Simulation summary

DFT (LDA) predicts that Ti₄C₅ [#87] (on the lattice of Ti4O5) has a density of states within about 0.2 eV of the Fermi level of 0.360 states/eV per atom.
DFT-PBEsol predicts that Rh3Zn [P63/mmc] (on the lattice of Cu3Zn) has a density of states within about 0.2 eV of the Fermi level of 1.086 states/eV per atom.
DFT-PBEsol gives PdNiSi4 [R-3m] a density of states within about 0.2 eV of the Fermi level of 0.338 states/eV per atom, a shear modulus (Hill average) of 21.53 GPa, a Young's modulus (Hill average) of 61.63 GPa, an elastic constant C11 of 192.7 GPa, an elastic constant C12 of 135.1 GPa and an elastic constant C13 of 119.8 GPa.
DFT-PBEsol gives WAgNi₄ [#216] a density of states within about 0.2 eV of the Fermi level of 0.981 states/eV per atom, a shear modulus (Hill average) of 105.7 GPa, a Young's modulus (Hill average) of 277.2 GPa, an elastic constant C11 of 358.0 GPa, an elastic constant C12 of 187.2 GPa and an elastic constant C44 of 122.0 GPa.
DFT-PBEsol predicts that RuCo₃Al₄ [#123] has a density of states within about 0.2 eV of the Fermi level of 0.388 states/eV per atom.
OFR2 predicts that Sc₂TeS [#194] has a density of states within about 0.2 eV of the Fermi level of 0.342 states/eV per atom.
EV93 predicts that Zr3SSeTe4 [P3m1] (+1% biaxial strain in the (0001) plane) has a density of states within about 0.2 eV of the Fermi level of 0.160 states/eV per atom.
DFT-PBEsol predicts that Nb₂TaMo [#47] has a density of states within about 0.2 eV of the Fermi level of 1.109 states/eV per atom, a mean Fermi velocity of 5.522 10⁵ m/s, a shear modulus (Hill average) of 48.51 GPa, a Young's modulus (Hill average) of 135.3 GPa, a Poisson's ratio (Hill average) of 0.394 and a longitudinal speed of sound in a polycrystal of 4.938 km/s.
DFT-r2SCAN gives LaRu₂GeP [#107] a density of states within about 0.2 eV of the Fermi level of 0.422 states/eV per atom.
optB86b-vdW predicts that BaCaMg2In2 [P-3m1] has a density of states within about 0.2 eV of the Fermi level of 0.609 states/eV per atom.
DFT-HSE06 predicts that LaYPtPd [#216] has a density of states within about 0.2 eV of the Fermi level of 0.522 states/eV per atom and a mean Fermi velocity of 6.914 10⁵ m/s.
OFR2 gives Pt₃Ag₂Cu [#164] a density of states within about 0.2 eV of the Fermi level of 0.406 states/eV per atom.
LAK predicts that YHfIrZn [#216] has a density of states within about 0.2 eV of the Fermi level of 0.447 states/eV per atom and a mean Fermi velocity of 4.161 10⁵ m/s.
DFT-PBEsol gives rock salt InAs a density of states within about 0.2 eV of the Fermi level of 0.565 states/eV per atom and a mean Fermi velocity of 8.489 10⁵ m/s.
DFT-HSE06 predicts that YAlB [Cmcm] (on the lattice of YAlC) has a density of states within about 0.2 eV of the Fermi level of 0.464 states/eV per atom.
DFT (LDA) gives Ca2Co3Au [R-3m] (+2% biaxial strain in the (10-10) plane, other dimensions held) a density of states within about 0.2 eV of the Fermi level of 0.899 states/eV per atom, a spin polarisation near the Fermi level of -63.55 % and a largest spin moment on one atom of 1.406 μB.